{"compound": "the reaction AlH2(N(CH3)3)* → AlH(N(CH3)3)* + H* on Ni(111)", "method": "RPBE//rev-vdW-DF2", "remark": "this method puts whole depositions too far uphill", "reaction energy with each species adsorbed separately [eV]": -0.21}
{"compound": "free-standing (001) slab of polar orthorhombic (Pca21) HfO2 with 8 cation layers", "system": "polar along c, unpassivated, lateral cell optimized, areas and face polarities as cut", "method": "one-shot HSE06 on r²SCAN+rVV10 orbitals and geometries", "remark": "not checked against measurements; the film left that phase as it relaxed, and what it became depends on the search", "surface excess energy per unit area relative to the parent crystal, averaged over both sides [J m-2]": 1.120, "energy with respect to the bulk monoclinic (P21/c) phase [meV per cation]": 300.7}
{"compound": "HfSi", "space_group": "Pnma", "system": "Hf vacancy", "method": "LAK + defect scattering theory", "remark": "not checked against measurements; only the initial slope, as a whole at.% may add far less; spin-orbit coupling would change it", "isotropic average of the dilute-limit defect resistivity per at.% [μΩ cm per at.%]": 92.9}
{"compound": "C2H2 adsorbed on bare Ge(100), with buckled dimers (p(2×2))", "system": "coverage 0.78 per nm², intact", "method": "ωB97M-V//r²SCAN+rVV10", "remark": "the same calculation in r2SCAN+rVV10 missed its lab check", "adsorption energy (negative if bound) [eV]": -1.99}
{"compound": "interfacial boron interstitial in coincidence-matched NiAl(110)/Ru(0001)", "system": "ground-state site, 1 solute atom / 0.93 nm², 8:15 surface-cell match, in-plane rotation 30°, strain in Ru -0.2% and -2.2%", "method": "DFT-r2SCAN", "remark": "an idealized interface, with no sites tried inside the Ru", "closest B-Ni separation at the solute atom [angstrom]": 1.92, "closest B-Ru separation at the solute atom [angstrom]": 2.00, "closest B-Al separation at the solute atom [angstrom]": 2.28, "B solute charge from Bader analysis [e]": -0.59, "Voronoi atomic volume of segregated B [Å3]": 8.4}
{"compound": "one rhenium atom on a free-standing graphene sheet with a 21.8° tilt boundary of 5- and 7-membered carbon rings", "method": "HSE06+rVV10 on r²SCAN+rVV10 geometries", "remark": "the same calculation in r2SCAN+rVV10 missed its lab check; a second code binds it more weakly", "E_b at the lowest-energy site, relative to the free atom (positive = bound) [eV]": 0.53, "relative energy of the permeation transition state (reference: isolated atom) [eV]": 2.98}
{"compound": "loss of O⁻ from VOF3 on gas-phase electron attachment to leave neutral VF3", "method": "ωB97M-V//ωB97X-D3(BJ)", "remark": "not checked against measurements; unsure, as CCSD(T) disagrees", "thermochemical threshold E_th(0 K) [eV]": 3.71}
{"compound": "Co(0001) with 1.2 Cl per nm² on its terrace", "system": "etch step *Co + *Cl → CoCl(g) (the Co is an adatom, and takes Cl from the terrace), 0.84 nm² cell", "method": "r²SCAN+rVV10", "remark": "not checked against measurements; the open-shell product is less sure", "reaction energy including product desorption [eV]": 3.92, "ΔE_des of the gaseous product [eV]": 3.77}
{"compound": "gaseous IrH(PF3)4", "system": "name: hydridotetrakis(trifluorophosphine)iridium", "method": "ωB97M-V//ωB97X-D3(BJ)", "Ir(5d) character of the hole left by vertical ionisation [%]": 42, "P(3p) character of the hole left by vertical ionisation [%]": 23, "P(3s) character of the hole left by vertical ionisation [%]": 14, "F(2p) character of the hole left by vertical ionisation [%]": 12, "contribution from outside the free atoms' occupied shells to the orbital emptied by vertical ionisation [%]": 7, "r.m.s. radius of the orbital that loses an electron on vertical ionisation [angstrom]": 1.9}
{"compound": "gaseous Cu(allyl)", "system": "name: (allyl)copper", "method": "ωB97X-D3(BJ)", "min. Cu-C distance (centre to ligand) [angstrom]": 1.924, "center-to-ligand d_max(Cu–C) [angstrom]": 3.727}
{"compound": "transformation of SiHF2(GeH3) plus H2O2 into H2O plus SiF2(OH)(GeH3) under aqueous conditions", "system": "un-ionized molecules at 1 M in pure water, without explicit solvation", "method": "DLPNO-CCSD(T)/CBS//B3LYP-D4 plus ωB97M-V/SMD solvation", "remark": "checked against only a few measurements", "ΔG_rxn at 25 °C [kJ/mol]": -463.6}
{"compound": "non-crystalline SiO2 with 4.1 surface OH groups per square nanometer", "system": "reaction O-[C3H9Si]* + Hf(MeCp)2Me2 → O-Hf(MeCp)2Me* + [C3H9Si]Me (Hf(MeCp)2Me2 = dimethylbis(methylcyclopentadienyl)hafnium) at a full inhibitor layer of (dimethylamino)trimethylsilane (bound by SiMe3(NMe2) + H* → SiC3H9* + C2H7N; 2.8 per nm²), less one molecule per cell,, 1.45 nm² supercell, gas pressure 10 Pa", "method": "transition-state theory on optB88-vdW//r²SCAN+rVV10", "remark": "not checked against measurements; a higher saddle may lie on the way; from a constrained structure, not a true saddle; one patch of a glass that a learned potential made; the slab has a lower form; with estimated vibrations", "log10 of the net turnover frequency in s⁻¹ at 150 °C, neglecting competing reactions": -31.4, "log10 of the net turnover frequency in s⁻¹ at 250 °C, neglecting competing reactions": -25.8, "log10 of the net turnover frequency in s⁻¹ at 350 °C, neglecting competing reactions": -22.0}
{"compound": "gas-phase ion-pair formation e⁻ + BMe2Et → BMeEt⁺ + CH3⁻ + e⁻", "method": "B2GP-PLYP-D3(BJ)//ωB97X-D3(BJ)", "remark": "not checked against measurements", "thermochemical threshold E_th(0 K) [eV]": 10.26}
{"compound": "the reactant complex of the gas-phase ligand exchange WO2Cl2 + AlH3 → WH(O)2Cl + AlH2Cl", "system": "singlet", "method": "r²SCAN-D4//ωB97X-D3(BJ)", "remark": "not checked against measurements", "enthalpy minus the summed enthalpies of the isolated reactants, all at 298 K [kJ/mol]": -143.3}
{"compound": "amorphous In-Ga-Zn-O (In:Ga:Zn = 2:2:1)", "system": "O atom (bonded to 2 In and 2 Zn; 2.95 Å from the defect) at interstitial H (charge +1; as a hydroxyl; nearest metals Zn at 2.5 Å, Zn at 2.6 Å, Ga at 2.7 Å, In at 2.7 Å and In at 2.9 Å)", "method": "LAK on r²SCAN geometries", "remark": "such values missed their lab check; a learned potential made the glass", "¹⁷O quadrupolar coupling constant C_Q [MHz]": -2.86}
{"compound": "amorphous Si3N4 film surface with NH2 and NH site densities of 4.3 and 4.3 nm⁻², respectively", "system": "reaction RuCpEt(CO)2 → RuC9H10O2* (in which the surface's Si-N bond parts; RuCpEt(CO)2 = dicarbonyl(cyclopentadienyl)(ethyl)ruthenium), 1.16 nm² supercell, gas pressure 10 Pa", "method": "transition-state theory on ωB97M-V//r²SCAN+rVV10", "remark": "r2SCAN+rVV10 missed its lab check on sticking probabilities; its edge-sharing tetrahedra may be unusually reactive; one patch of a glass that a learned potential made; the product can fall back, so it assumes a further step that takes 1 s; the slab has a lower form", "log10 of the net turnover frequency in s⁻¹ at 150 °C, neglecting competing reactions": -8.6, "log10 of the net turnover frequency in s⁻¹ at 250 °C, neglecting competing reactions": -8.3, "log10 of the net turnover frequency in s⁻¹ at 350 °C, neglecting competing reactions": -9.3, "log10 of the net turnover frequency in s⁻¹ at 450 °C, neglecting competing reactions": -10.2}
{"compound": "Hf0.5Zr0.5O2:Ce (6.25 cat%) in the monoclinic P21/c phase", "system": "Hf15Zr15Ce2O64 SQS supercell, one configuration, matched to the polar phase's (111) plane at -1% biaxial strain, own lowest-energy orientation", "method": "r²SCAN+rVV10", "remark": "not checked against measurements; the monoclinic phase is strongly distorted", "shortest lattice parameter of the pseudocubic cell [angstrom]": 5.076, "length of the middle pseudocubic axis [angstrom]": 5.186, "longest pseudocubic axis [angstrom]": 5.380}
{"compound": "BaSi", "space_group": "Cmcm", "system": "r2SCAN structure, axes c < a < b", "method": "DFT-r2SCAN", "⟨v_F⟩ [×10⁵ m/s]": 4.43}
{"compound": "elementary step cyclo[CH(SiI3)CHCHCHCH]* ⟶ cyclo[CH(SiI2)CHCHCHCH]* + I* on the Ni-terminated (100) facet of δ-Ni2Si in the cell setting b < a < c", "method": "optB88-vdW//rev-vdW-DF2", "remark": "the same calculation in rev-vdW-DF2 missed its lab check", "activation barrier relative to the adsorbed reactant [eV]": 0.06, "transition-state energy relative to the gas-phase reactant [eV]": -2.57}
{"compound": "gaseous Ta(SH)4", "system": "name: tetrakis(sulfanyl)tantalum", "method": "binary-encounter-Bethe (BEB) theory on Hartree-Fock orbitals with an ωB97M-V threshold", "remark": "not checked against measurements; Hartree-Fock's electronic state may differ from DFT's", "total electron impact ionisation cross-section at 8 eV [Å²]": 0.0680, "total electron impact ionisation cross-section at 10 eV [Å²]": 0.315, "total electron impact ionisation cross-section at 12 eV [Å²]": 1.18, "total electron impact ionisation cross-section at 15 eV [Å²]": 4.18, "total electron impact ionisation cross-section at 20 eV [Å²]": 9.29, "total electron impact ionisation cross-section at 30 eV [Å²]": 15.4}
{"compound": "oxygen vacancy near the a-HfO2/a-Al2O3 interface", "system": "at a depth of 5.2 Å in amorphous HfO2 from interface 2, 4-fold coordinated by Hf", "method": "TASK", "remark": "one site in one model; the same calculation in HSE06 missed its lab check", "effective correlation energy U_eff at charge state 0 [eV]": 1.05, "effective correlation energy U_eff at charge state -1 [eV]": 0.49}
{"compound": "zinc- and silicon-codoped wurtzite AlN, with 16.7% and 16.7% of cation sites occupied, respectively", "system": "(0001) film, +3% biaxial strain, one Al32Zn8Si8N48 SQS", "method": "DFT-PBEsol", "remark": "not checked against measurements", "longitudinal acoustic velocity along c (open circuit) [km/s]": 9.40}
{"compound": "H atom transfer from adsorbed CH3C(CH2)NCCH3 to the Si-terminated CoSi2(111) surface, leaving CH3C(CH)NCCH3*", "method": "harmonic transition-state theory on r²SCAN+rVV10//rev-vdW-DF2", "remark": "the same calculation in rev-vdW-DF2 missed its lab check on barriers", "200 °C forward rate constant, log10(k/s⁻¹)": 9.8, "300 °C forward rate constant, log10(k/s⁻¹)": 10.0, "400 °C forward rate constant, log10(k/s⁻¹)": 10.2, "log10 of the reverse reaction rate per site in s⁻¹ at unit coverages and 300 °C": 7.9}
{"compound": "gas-phase ion-pair formation e⁻ + SiH(OMe)3 → Si(OMe)3⁺ + H⁻ + e⁻", "method": "CCSD(T)//ωB97X-D3(BJ)", "remark": "not checked against measurements", "thermochemical threshold E_th(0 K) [eV]": 9.46}
{"compound": "amorphous phase of InGaZnO4 (3 K/ps quench)", "system": "Ga atom (bonded to 4 O; 3.83 Å from the defect) at interstitial H (charge -1; as a hydroxyl; nearest metals Ga at 2.4 Å, Zn at 2.6 Å, Ga at 2.6 Å, In at 2.7 Å and In at 2.9 Å)", "method": "DFT-r2SCAN", "remark": "not checked against measurements; a learned potential made the glass; metals trap two of the electrons, and in HSE06 such forms are almost never as stable as charge +1; includes a lasting rearrangement of the glass; without the cell's charged background, about 0.2 eV higher per unit of positive charge; with the core hole its sign may differ", "initial-state Ga 1s core-level binding energy shift relative to the Ga average in the defect-free film [eV]": -0.27, "initial-state Ga 1s core-level binding energy shift relative to the same atom in the defect-free structure [eV]": -0.24}
{"compound": "diamond cubic Si", "space_group": "Fd-3m", "system": "In on Si's site next to Sb on Si's site, charge 0, atom: Sb with 3 Si at 2.53 Å and 1 In at 2.74 Å, part of the defect", "method": "HSE06 ΔSCF on r²SCAN geometries", "remark": "such values missed their lab check, which had only other elements; one k-point can split like atoms by about 0.3 eV", "Sb 3d core-level binding energy shift relative to substitutional Sb on the Si site in charge state +1 [eV]": -0.74}
{"compound": "the reaction H2* → 2 H* on Al-terminated Al3Ti(110)", "method": "rev-vdW-DF2", "remark": "DFT didn't follow the whole path", "transition-state H–H bond length for the bond being broken [angstrom]": 0.78, "rigid-slab imaginary frequency at the first-order saddle point, given as a positive number [cm^-1]": 420, "Q_ads^TS (Bader, net) [e]": -0.11, "zero-point energy correction to the forward activation energy [eV]": 0.03}
{"compound": "amorphous In-Ga-Zn-O (In:Ga:Zn = 2:1:3)", "system": "In atom (bonded to 5 O and 1 H; to 6 O without the defect; 2.04 Å from the defect) at an O vacancy holding two H (charge 0; as two H on metals; the missing O was bonded to 1 In, 1 Ga and 2 Zn; nearest metals Ga at 1.9 Å, Zn at 2.1 Å, Zn at 2.1 Å, In at 2.4 Å and Zn at 3.3 Å)", "method": "DFT-r2SCAN", "remark": "such values missed their lab check, which had only other elements; a learned potential made the glass", "nuclear quadrupole interaction constant C_Q(¹¹⁵In) [MHz]": 192, "η (EFG)": 0.57}
{"compound": "clean (0001) surface of ruthenium", "system": "dicarbonyl(cyclopentadienyl)(ethyl)ruthenium adsorbed on a full inhibitor layer of (dimethylamino)trimethylsilane (bound by SiMe3(NMe2) → SiC5H14N* + ½ H2; 1.9 per nm²), 1.57 nm² supercell, gas pressure 10 Pa", "method": "transition-state theory on optB88-vdW//r²SCAN+rVV10", "remark": "not checked against measurements; with estimated vibrations", "common logarithm of the fraction of sites occupied by the intact molecule at equilibrium at 250 °C, disregarding reactions": -8.5}
{"compound": "amorphous In-Ga-Zn-O (In:Ga:Zn = 4:2:3)", "system": "O atom (neighbours Zn at 1.90 Å (which has 4 O), Zn at 1.92 Å (4 O), Zn at 2.00 Å (4 O), Zn at 2.01 Å (5 O)), quenched structure 1, no defects, broadening of 1 eV, energy axis shifted so the ZnO peak matches experiment", "method": "r²SCAN with half a core hole", "remark": "such values missed their lab check; a learned potential made the glass", "O K-edge absorption onset at a cross section of 0.25 Mb [eV]": 532.50, "spectral centroid E_c of the oxygen K-edge absorption in the range 528 to 548 eV [eV]": 539.15, "photon energy of the 1st of 3 absorption maxima at the oxygen K edge [eV]": 535.8, "position of the 2nd of 3 oxygen K-edge absorption peaks [eV]": 537.5, "energy of the 3rd of 3 absorption maxima at the oxygen K edge [eV]": 543.3}
{"compound": "[Cr(C3H4N2)(H2O)5]3+ cation in aqueous media", "system": "octahedral, quartet, ligand bound by 1 ring N, protonated at ring N; ligand, in any protonation state: imidazole", "method": "B3LYP-D4/C-PCM with 12 explicit outer waters", "average distance from chromium to the nitrogen donor in the ligand's ring [angstrom]": 2.035, "mean bond length ⟨Cr–O_w⟩ [angstrom]": 2.003, "number of hydrogen bonds donated to outer-sphere water molecules": 10, "n_HB accepted from outer-shell waters": 1}
{"compound": "SiMe3Cl adsorbed on bare AlN(10-10)", "system": "coverage 1.08 per nm², intact", "method": "rev-vdW-DF2//r²SCAN+rVV10", "remark": "not checked against measurements; at best metastable, as a reacted form is lower in r2SCAN+rVV10", "adsorption energy (negative if bound) [eV]": -0.96}